{"compound": "initially bare Si(100), with buckled dimers (p(2×2)), then modified (added Cl: 3.4 per nm²)", "system": "recoil ejection of Cl from the surface, kick along the outward normal to the Cl atom, which has 1 Cl-Si bond to the surface and is outermost, 1.18 nm² cell at 0 K, one trajectory after a recoil of 5.085 eV", "method": "r2SCAN molecular dynamics", "ΔE_pot(t = 10.14 fs) [eV]": 0.93, "ΔE_pot(t = 22.5 fs) [eV]": 2.12, "ΔE_pot(t = 37.86 fs) [eV]": 3.13, "ΔE_pot(t = 57.89 fs) [eV]": 3.85, "ΔE_pot(t = 81.65 fs) [eV]": 4.09}
{"compound": "initially bare Cu(111), after adding 9.1 Cl per nm²", "system": "one impact of a neutral 25 eV Ar atom, incident along the normal, aimed at a point 0.1 Å from the middle of the widest gap between the top atoms, on a line that passes 0.09 Å from Cu 0.5 Å below the top and 1.39 Å from Cu 2.5 Å below the top, slab at 0 K, depths below the host's highest atom, negative above it", "method": "r2SCAN molecular dynamics", "remark": "one trajectory, not a mean", "ΔE_pot(t = 46.6 fs) [eV]": 10.80, "ΔE_pot(t = 62.5 fs) [eV]": 7.65, "ΔE_pot(t = 79.1 fs) [eV]": 10.59, "ΔE_pot(t = 95.2 fs) [eV]": 11.42, "ΔE_pot(t = 111.1 fs) [eV]": 12.70, "ΔE_pot(t = 154.8 fs) [eV]": 10.56}
{"compound": "clean (10-10) surface of AlN", "system": "recoil ejection of N from the surface, N atom 0.84 Å below the topmost atom, with 4 N-Al bonds to the surface, 12.51 eV recoil along the outward surface normal, 0.93 nm² cell, 0 K, single trajectory", "method": "r2SCAN molecular dynamics", "ΔE_pot(t = 43.17 fs) [eV]": 9.93, "ΔE_pot(t = 56.76 fs) [eV]": 10.85, "ΔE_pot(t = 72.92 fs) [eV]": 11.25}
{"compound": "fluorinated monoclinic HfO2(-111) with 18.3 × 10¹⁴ F atoms/cm²", "system": "one impact of a neutral 15 eV Ar atom, incident along the normal, aimed at a point 0.1 Å from the highest Hf atom, on a line that passes 0.54 Å from F 1.8 Å above the top and 0.10 Å from Hf at the top, slab at 0 K, depths below the host's highest atom, negative above it", "method": "r2SCAN molecular dynamics", "remark": "the total energy wasn't well conserved; one trajectory, not a mean", "ΔE_pot(t = 245.9 fs) [eV]": 6.26, "ΔE_pot(t = 287.9 fs) [eV]": 5.21}
{"compound": "rearranged amorphous Si3N4 with F and NH", "system": "one impact of a neutral 25 eV Ar atom, incident along the normal, aimed at a point 0.1 Å from the highest Si atom, on a line that passes 0.69 Å from F 0.6 Å above the top and 0.10 Å from Si 0.8 Å below the top, slab at 0 K, depths below the host's highest atom, negative above it", "method": "r2SCAN molecular dynamics", "remark": "one trajectory, not a mean; a learned potential made the glass", "ΔE_pot(t = 290.2 fs) [eV]": 10.71}
{"compound": "pristine (100)-oriented Si0.5Ge0.5 surface with p(2×2)-ordered asymmetric dimers", "system": "one impact of a neutral 25 eV Ar atom, incident along the normal, aimed at a point 0.1 Å from the middle of the widest gap between the top atoms, on a line that passes 0.51 Å from Ge 2.9 Å below the top and 1.52 Å from Ge 4.3 Å below the top, slab at 0 K, depths below the host's highest atom, negative above it", "method": "r2SCAN molecular dynamics", "remark": "one trajectory, not a mean", "ΔE_pot(t = 206.6 fs) [eV]": 11.77, "ΔE_pot(t = 500.4 fs) [eV]": 7.60}
{"compound": "graphite (0001)", "system": "one impact of a neutral 14 eV Ar atom, incident angle 60° (0° = normal), undeflected path 1.62 Å from one C and 0.99 Å from a second, both in the top layer, sample at 0 K, depths referenced to the topmost host atom, negative outward", "method": "r2SCAN molecular dynamics", "remark": "one trajectory, not a mean", "ΔE_pot(t = 1.3 fs) [eV]": -0.03, "ΔE_pot(t = 9.2 fs) [eV]": 0.01, "ΔE_pot(t = 17.1 fs) [eV]": 0.15, "ΔE_pot(t = 25.1 fs) [eV]": 0.62, "ΔE_pot(t = 33.3 fs) [eV]": 1.63, "ΔE_pot(t = 42 fs) [eV]": 2.49}
{"compound": "adsorbate-free W(100)", "system": "one impact of a neutral 15 eV He atom, incident along the normal, on a line that passes 0.35 Å from W 1.5 Å below the top and 1.87 Å from W 3.1 Å below the top, slab at 0 K, depths below the host's highest atom, negative above it", "method": "r2SCAN molecular dynamics", "remark": "one trajectory, not a mean", "ΔE_pot(t = 17.8 fs) [eV]": 5.27, "ΔE_pot(t = 24.7 fs) [eV]": 1.52, "ΔE_pot(t = 27.4 fs) [eV]": 0.77, "ΔE_pot(t = 30 fs) [eV]": 0.48, "ΔE_pot(t = 35.1 fs) [eV]": 0.40, "ΔE_pot(t = 75.3 fs) [eV]": 1.13}